When CsKBiF6 [P3m1] is calculated with HSE06 (remark: doubtful: the cell and its end members may not have kept one structure), the Cs<sub>2</sub>BiF<sub>6</sub>–K<sub>2</sub>BiF<sub>6</sub> mixing energy (P-3m1 endmembers as reference) is 12.11 meV per atom.